Relaxed structures from a DFT study of S on As's site at the Al core of the 30° Shockley partial in AlAs (F-43m)

They can include metastable forms and reference structures, such as a clean host or a free molecule. Learned potentials proposed many of the starting structures, and made any amorphous part.

The defect in the dipole's cell (Al288As287S, charge +1), relaxed in r2SCAN:
576
Lattice="21.4726 -19.6914 0.9582 20.3661 19.6914 -0.876 0 0 16.0645" pbc="T T T"
As 12.513 9.42 -0.377
Al 14.849 10.232 -0.255
Al 28.766 10.236 -0.315
As 17.217 6.143 -0.206
As 24.184 6.132 -0.178
Al 19.541 6.952 -0.173
Al 26.491 6.951 -0.232
As 19.513 9.41 -0.187
As 26.464 9.404 -0.236
Al 21.833 10.224 -0.182
As 14.876 12.697 -0.23
Al 17.21 13.508 -0.153
Al 24.148 13.499 -0.176
Al 17.287 3.688 -0.139
Al 24.256 3.676 -0.12
As 21.834 12.682 -0.145
As 17.275 15.969 -0.062
As 24.17 15.957 -0.099
Al 15.239 0.418 0.038
Al 22.067 0.399 0.028
Al 19.608 16.805 -0.04
As 12.994 -0.46 0.126
Al 26.91 -2.864 0.225
Al 13.016 -2.923 0.28
As 29.342 -6.951 0.383
As 31.697 -3.599 0.375
Al 10.744 -6.307 0.464
Al 31.671 -6.087 0.475
As 10.779 -3.896 0.47
As 8.402 -7.015 0.592
Al 6.102 -2.901 0.712
Al 34.051 -2.831 0.833
As 6.149 -0.428 0.851
Al 3.909 0.444 0.959
As 41.275 -0.422 1.066
Al 38.976 0.408 1.133
As 34.216 -0.387 1.238
As 4.232 2.887 1.207
Al 6.594 3.687 1.273
As 6.652 6.148 1.373
Al 34.548 3.759 1.485
As 34.587 6.203 1.513
As 32.25 2.997 1.595
Al 8.998 6.936 1.554
Al 11.346 10.264 1.609
As 11.44 2.82 1.665
As 13.706 6.14 1.708
Al 29.955 6.996 1.652
As 29.944 9.441 1.666
As 9.597 -0.614 1.757
Al 13.764 3.681 1.784
Al 27.733 3.686 1.823
As 20.707 6.133 1.842
As 27.664 6.142 1.763
Al 23.023 6.948 1.832
Al 16.039 6.956 1.79
As 16.021 9.417 1.766
As 22.992 9.405 1.822
Al 18.35 10.229 1.82
Al 25.305 10.219 1.782
As 25.299 12.674 1.814
As 30.08 -0.437 1.924
As 18.46 2.862 1.891
As 25.432 2.858 1.885
Al 20.778 3.677 1.903
As 18.364 12.689 1.857
Al 20.687 13.508 1.874
Al 23.059 16.803 1.937
As 23.257 -0.422 2.037
Al 25.561 0.401 2.006
As 20.739 15.969 1.961
As 16.306 -0.414 2.101
Al 11.787 0.406 2.054
Al 18.609 0.409 2.054
As 18.737 -16.817 2.197
Al 21.061 -15.987 2.164
As 21.138 -13.528 2.245
Al 21.141 -6.148 2.25
As 21.081 -3.691 2.18
Al 16.439 -2.871 2.209
Al 23.399 -2.876 2.183
Al 16.531 -12.684 2.31
Al 23.464 -12.708 2.254
As 16.532 -10.232 2.332
As 23.489 -10.248 2.282
Al 18.847 -9.419 2.286
Al 25.817 -9.433 2.325
As 18.824 -6.963 2.268
As 25.811 -6.972 2.296
Al 14.182 -6.165 2.35
As 14.14 -3.706 2.308
As 28.097 -3.693 2.273
Al 30.42 -2.842 2.31
Al 32.215 0.65 2.302
Al 28.139 -6.152 2.367
Al 9.565 -3.015 2.397
As 30.495 -10.277 2.468
Al 11.895 -9.449 2.465
As 11.881 -7.003 2.495
As 32.84 -6.946 2.514
Al 7.24 -6.206 2.612
Al 35.184 -6.163 2.73
As 7.255 -3.756 2.669
Al 7.499 0.415 2.738
As 35.243 -3.702 2.821
Al 37.596 -2.89 2.914
As 2.839 -0.423 2.976
Al 0.547 0.419 3.035
As 37.819 -0.434 3.12
Al 35.521 0.368 3.225
As 7.816 2.825 3.266
As 35.663 2.853 3.444
Al 33.434 7.003 3.541
Al 10.187 3.593 3.606
As 10.18 6.077 3.591
As 12.512 9.417 3.641
Al 31.139 3.816 3.651
As 31.108 6.248 3.652
Al 12.51 6.941 3.694
Al 28.781 10.24 3.693
As 14.945 2.858 3.832
As 28.89 2.853 3.817
As 17.212 6.135 3.812
As 24.194 6.134 3.835
Al 19.539 6.949 3.845
Al 26.502 6.958 3.78
As 19.516 9.408 3.83
As 26.473 9.413 3.777
Al 14.847 10.233 3.764
Al 21.837 10.226 3.835
As 14.868 12.699 3.793
Al 24.164 13.508 3.84
As 21.955 2.858 3.917
Al 17.279 3.677 3.882
Al 24.263 3.677 3.89
As 21.847 12.688 3.87
Al 17.202 13.509 3.868
As 24.218 15.973 3.915
As 26.687 -0.426 4.046
Al 22.096 0.403 4.035
Al 28.988 0.375 3.967
As 17.258 15.97 3.965
Al 19.589 16.802 3.981
As 19.798 -0.418 4.054
Al 15.085 0.41 4.076
As 22.211 -16.81 4.167
Al 17.599 -15.992 4.23
Al 24.545 -15.983 4.179
As 17.609 -3.695 4.213
As 24.575 -3.699 4.213
Al 19.916 -2.873 4.18
Al 26.896 -2.874 4.248
As 12.747 -0.427 4.19
As 17.669 -13.528 4.3
As 24.623 -13.523 4.265
Al 19.985 -12.704 4.262
Al 26.958 -12.709 4.329
As 20.001 -10.243 4.291
As 26.994 -10.243 4.346
Al 22.323 -9.427 4.287
As 15.356 -6.972 4.342
As 22.306 -6.968 4.267
Al 24.631 -6.156 4.291
Al 17.665 -6.15 4.278
Al 12.958 -2.881 4.301
As 13.071 -10.25 4.44
Al 15.378 -9.424 4.352
As 29.345 -6.949 4.399
As 31.707 -3.592 4.383
Al 29.33 -9.426 4.452
Al 10.69 -6.147 4.488
Al 31.674 -6.083 4.488
As 10.646 -3.658 4.501
As 8.397 -6.999 4.604
Al 6.174 -2.9 4.724
Al 34.083 -2.855 4.832
As 6.434 -0.434 4.818
Al 4.092 0.413 4.945
Al 32.282 0.668 4.892
As 41.211 -0.424 5.098
Al 38.917 0.412 5.17
As 4.259 2.871 5.213
As 34.417 -0.444 5.266
Al 6.609 3.677 5.272
As 6.66 6.141 5.377
Al 34.568 3.761 5.473
As 34.597 6.207 5.527
As 32.28 3.004 5.639
Al 9.002 6.935 5.563
Al 11.345 10.266 5.624
As 11.395 2.79 5.705
As 13.694 6.122 5.729
Al 29.948 7.017 5.676
As 29.939 9.458 5.691
Al 13.74 3.656 5.809
Al 27.715 3.687 5.811
As 27.661 6.145 5.779
Al 16.03 6.946 5.806
Al 23.029 6.945 5.846
As 16.018 9.409 5.781
As 22.994 9.401 5.838
Al 18.348 10.224 5.835
Al 25.308 10.212 5.798
As 25.296 12.666 5.835
As 18.47 2.863 5.905
As 25.418 2.857 5.905
Al 20.788 3.676 5.918
As 20.712 6.132 5.857
As 18.366 12.685 5.87
Al 20.689 13.508 5.885
Al 23.064 16.808 5.938
As 30.279 -0.364 5.962
Al 18.625 0.409 6.037
Al 25.531 0.4 6.036
As 20.745 15.969 5.967
As 16.328 -0.42 6.054
As 23.235 -0.425 6.067
As 18.741 -16.816 6.225
Al 21.061 -15.984 6.187
As 21.078 -3.692 6.203
Al 16.441 -2.875 6.209
Al 23.393 -2.879 6.203
As 21.138 -13.524 6.263
Al 16.537 -12.681 6.322
Al 23.461 -12.699 6.272
As 23.492 -10.239 6.298
Al 18.849 -9.417 6.304
Al 25.821 -9.425 6.344
As 18.823 -6.961 6.29
As 25.82 -6.961 6.313
Al 14.187 -6.168 6.349
Al 21.14 -6.149 6.27
As 14.143 -3.712 6.285
As 28.123 -3.67 6.284
Al 30.45 -2.799 6.317
Al 11.656 0.391 6.272
As 16.535 -10.228 6.353
Al 11.895 -9.45 6.445
As 11.884 -7.006 6.442
Al 28.15 -6.136 6.382
As 30.496 -10.278 6.482
As 32.836 -6.945 6.531
Al 7.238 -6.224 6.64
Al 9.537 -3.012 6.634
As 7.233 -3.776 6.723
Al 35.178 -6.158 6.756
As 35.225 -3.694 6.862
Al 37.578 -2.881 6.941
As 2.868 -0.415 6.921
Al 0.57 0.42 7.004
Al 7.366 0.44 6.96
As 37.761 -0.42 7.179
As 9.539 -0.606 7.256
Al 35.464 0.435 7.308
As 7.777 2.86 7.303
As 35.663 2.894 7.468
Al 33.429 7.015 7.545
Al 10.164 3.611 7.636
Al 31.114 3.777 7.647
As 10.172 6.09 7.609
As 31.115 6.22 7.661
Al 12.507 6.945 7.71
As 12.512 9.421 7.656
Al 28.772 10.227 7.718
As 14.968 2.86 7.844
As 28.86 2.883 7.827
As 17.218 6.142 7.827
Al 26.5 6.945 7.798
As 19.515 9.409 7.845
As 26.468 9.4 7.797
Al 14.849 10.232 7.78
Al 21.835 10.223 7.849
As 14.875 12.697 7.807
Al 29.032 0.433 7.914
As 21.956 2.856 7.941
Al 17.288 3.688 7.893
Al 24.268 3.674 7.915
As 24.191 6.13 7.856
Al 19.543 6.952 7.858
As 21.836 12.681 7.886
Al 17.21 13.509 7.88
Al 24.149 13.498 7.855
As 24.171 15.957 7.933
As 26.734 -0.414 8.034
As 17.274 15.97 7.971
Al 19.608 16.805 7.993
As 19.762 -0.415 8.079
Al 15.239 0.418 8.07
Al 22.071 0.4 8.061
As 22.22 -16.811 8.181
Al 24.555 -15.985 8.186
As 17.592 -3.688 8.232
As 24.585 -3.691 8.227
Al 19.903 -2.87 8.197
As 12.994 -0.46 8.158
Al 17.609 -15.984 8.253
As 17.672 -13.522 8.317
As 24.627 -13.525 8.273
Al 19.988 -12.701 8.28
Al 26.964 -12.718 8.34
As 20.006 -10.241 8.307
Al 22.327 -9.424 8.304
As 22.313 -6.965 8.283
Al 24.637 -6.15 8.306
Al 17.654 -6.145 8.295
Al 13.016 -2.923 8.312
Al 26.908 -2.866 8.254
As 26.995 -10.251 8.361
Al 15.368 -9.418 8.367
As 15.34 -6.963 8.361
As 29.341 -6.952 8.415
As 31.689 -3.599 8.402
As 13.052 -10.225 8.455
Al 29.329 -9.43 8.467
Al 10.745 -6.308 8.496
Al 31.669 -6.086 8.506
As 10.78 -3.897 8.503
As 8.405 -7.022 8.626
Al 6.103 -2.902 8.743
Al 34.04 -2.824 8.861
As 6.149 -0.429 8.883
Al 3.91 0.444 8.991
As 41.274 -0.422 9.1
Al 38.975 0.41 9.163
As 4.233 2.887 9.24
As 34.203 -0.372 9.269
Al 6.594 3.688 9.305
As 6.652 6.149 9.406
Al 34.558 3.769 9.492
As 34.59 6.211 9.536
Al 8.999 6.937 9.586
Al 11.346 10.267 9.642
As 11.44 2.82 9.696
As 32.247 3.044 9.658
As 13.707 6.141 9.74
Al 29.957 6.997 9.688
As 29.944 9.443 9.713
As 9.597 -0.614 9.789
Al 13.764 3.681 9.815
As 27.667 6.143 9.804
Al 16.039 6.955 9.821
As 16.022 9.416 9.799
Al 25.306 10.219 9.811
As 25.3 12.674 9.846
As 18.46 2.862 9.923
As 25.44 2.858 9.933
Al 20.778 3.677 9.934
Al 27.741 3.686 9.859
As 20.708 6.133 9.874
Al 23.024 6.948 9.862
As 22.993 9.405 9.853
Al 18.351 10.228 9.852
As 18.366 12.689 9.889
Al 20.688 13.508 9.905
As 30.087 -0.427 9.961
Al 25.566 0.4 10.036
As 20.74 15.969 9.992
Al 23.06 16.803 9.968
As 16.306 -0.414 10.133
As 23.261 -0.421 10.071
Al 11.787 0.406 10.086
Al 18.61 0.41 10.086
As 18.744 -16.817 10.247
Al 21.066 -15.986 10.206
As 21.083 -3.69 10.213
Al 16.439 -2.87 10.242
Al 23.4 -2.876 10.216
As 21.14 -13.526 10.279
Al 16.535 -12.68 10.334
Al 23.466 -12.707 10.288
As 23.49 -10.246 10.315
Al 18.849 -9.417 10.317
As 18.825 -6.961 10.3
As 25.812 -6.97 10.329
Al 21.142 -6.147 10.282
As 14.141 -3.706 10.34
As 28.099 -3.688 10.304
Al 30.422 -2.837 10.338
Al 32.207 0.698 10.307
As 16.534 -10.229 10.362
Al 25.819 -9.431 10.358
Al 14.182 -6.164 10.382
Al 28.141 -6.149 10.399
Al 9.565 -3.015 10.429
As 30.495 -10.275 10.501
Al 11.895 -9.448 10.493
As 11.881 -7.002 10.528
As 32.839 -6.942 10.547
Al 7.241 -6.207 10.643
As 7.255 -3.757 10.7
Al 35.182 -6.155 10.763
Al 7.5 0.416 10.769
As 35.236 -3.687 10.854
Al 37.594 -2.889 10.944
As 2.84 -0.423 11.008
Al 0.549 0.419 11.067
As 37.814 -0.431 11.152
Al 35.517 0.366 11.251
As 7.817 2.826 11.298
As 35.634 2.853 11.477
Al 10.188 3.593 11.638
As 10.181 6.077 11.623
Al 33.438 7.008 11.558
Al 31.139 3.825 11.681
As 31.116 6.245 11.709
Al 12.511 6.941 11.726
As 12.513 9.418 11.673
Al 28.777 10.247 11.727
As 17.212 6.134 11.844
Al 26.496 6.963 11.809
As 26.471 9.417 11.81
Al 14.847 10.235 11.795
As 14.869 12.702 11.822
As 14.944 2.858 11.863
As 28.912 2.853 11.878
Al 17.277 3.676 11.913
Al 24.257 3.679 11.923
As 24.191 6.136 11.868
Al 19.538 6.949 11.875
As 19.515 9.408 11.861
Al 21.836 10.227 11.865
As 21.847 12.688 11.901
Al 17.204 13.509 11.899
Al 24.164 13.509 11.87
As 24.218 15.974 11.946
Al 28.992 0.372 12.003
As 21.952 2.857 11.951
As 17.259 15.971 11.995
Al 19.591 16.802 12.012
As 19.797 -0.419 12.086
As 26.692 -0.422 12.082
Al 15.084 0.41 12.108
Al 22.095 0.403 12.066
As 22.217 -16.811 12.205
Al 24.55 -15.982 12.213
As 17.609 -3.696 12.246
As 24.578 -3.696 12.247
Al 19.916 -2.874 12.212
As 12.747 -0.427 12.223
Al 17.59 -15.99 12.271
As 17.663 -13.529 12.33
As 24.625 -13.522 12.299
Al 19.984 -12.705 12.295
As 20 -10.244 12.323
Al 22.323 -9.426 12.32
As 22.308 -6.967 12.299
Al 17.664 -6.151 12.31
Al 24.633 -6.154 12.324
Al 12.958 -2.881 12.333
Al 26.9 -2.871 12.281
Al 26.96 -12.707 12.363
As 26.996 -10.241 12.379
Al 15.378 -9.426 12.382
As 15.355 -6.974 12.374
As 29.346 -6.944 12.431
As 31.703 -3.586 12.416
As 13.07 -10.249 12.472
Al 29.331 -9.424 12.485
Al 10.689 -6.146 12.52
Al 31.675 -6.081 12.522
As 10.646 -3.657 12.534
As 8.395 -6.993 12.639
Al 6.174 -2.899 12.754
As 6.435 -0.433 12.849
Al 34.071 -2.844 12.865
Al 32.268 0.689 12.897
Al 4.094 0.413 12.977
As 41.211 -0.424 13.128
Al 38.917 0.412 13.2
As 4.263 2.87 13.247
As 34.398 -0.411 13.304
Al 6.612 3.677 13.304
As 6.662 6.142 13.41
Al 34.564 3.755 13.502
S 32.28 3.038 13.642
As 34.567 6.189 13.558
Al 9.004 6.936 13.595
As 11.396 2.79 13.738
Al 29.935 7.027 13.712
As 29.936 9.463 13.725
Al 11.346 10.267 13.656
Al 13.74 3.656 13.842
Al 27.702 3.698 13.848
As 13.694 6.122 13.761
As 27.653 6.152 13.812
Al 16.03 6.946 13.837
As 16.018 9.409 13.812
Al 25.303 10.216 13.83
As 18.465 2.862 13.937
As 25.412 2.858 13.937
Al 20.782 3.677 13.949
As 20.709 6.133 13.889
Al 23.024 6.948 13.877
As 22.991 9.403 13.87
Al 18.348 10.224 13.866
As 18.367 12.685 13.901
As 25.294 12.669 13.868
Al 20.69 13.508 13.917
As 30.295 -0.329 14.007
As 20.746 15.969 13.998
Al 23.065 16.808 13.97
As 16.326 -0.421 14.086
As 23.232 -0.426 14.099
Al 18.624 0.409 14.069
Al 25.526 0.4 14.068
Al 21.061 -15.983 14.22
As 21.077 -3.695 14.235
Al 16.44 -2.876 14.241
Al 23.393 -2.88 14.235
As 18.736 -16.817 14.257
As 21.137 -13.523 14.295
Al 23.462 -12.697 14.304
As 23.493 -10.237 14.33
Al 18.842 -9.426 14.336
As 18.819 -6.968 14.322
As 25.826 -6.954 14.345
Al 21.137 -6.153 14.302
As 14.142 -3.713 14.317
As 28.137 -3.651 14.318
Al 11.656 0.392 14.305
Al 16.529 -12.699 14.353
As 16.524 -10.244 14.385
Al 25.824 -9.42 14.376
Al 14.187 -6.169 14.382
Al 28.158 -6.124 14.415
Al 30.471 -2.785 14.361
As 30.497 -10.277 14.514
Al 11.894 -9.45 14.478
As 11.883 -7.007 14.474
As 32.838 -6.943 14.563
Al 7.235 -6.218 14.672
Al 9.536 -3.011 14.667
Al 35.179 -6.155 14.784
As 7.232 -3.772 14.755
As 35.225 -3.687 14.886
Al 37.581 -2.882 14.971
As 2.868 -0.415 14.952
Al 0.57 0.42 15.035
Al 7.366 0.441 14.992
As 37.764 -0.421 15.207
As 9.539 -0.605 15.289
As 7.778 2.86 15.336
Al 35.467 0.42 15.354
As 35.621 2.885 15.496
As 10.173 6.09 15.642
Al 33.434 7.015 15.593
Al 10.165 3.611 15.668
Al 31.12 3.771 15.693
As 31.123 6.204 15.673
Al 12.507 6.944 15.742
As 28.87 2.881 15.838
As 14.967 2.86 15.876
Al 29.022 0.429 15.962
As 21.948 2.855 15.97
As 19.759 -0.417 16.11
As 26.726 -0.412 16.065
As 22.222 -16.811 16.21
Al 24.557 -15.984 16.216
Al 19.902 -2.872 16.229
Al 17.587 -15.985 16.274
As 24.627 -13.525 16.305
Al 19.983 -12.704 16.312
As 20.002 -10.244 16.339
Al 22.325 -9.425 16.336
As 22.312 -6.966 16.314
Al 24.637 -6.15 16.338
Al 17.653 -6.148 16.328
As 17.591 -3.69 16.263
As 24.587 -3.691 16.259
As 17.663 -13.526 16.35
Al 26.964 -12.718 16.371
As 26.996 -10.25 16.392
Al 15.367 -9.422 16.401
As 15.339 -6.967 16.393
As 13.05 -10.228 16.488
Al 29.33 -9.429 16.498
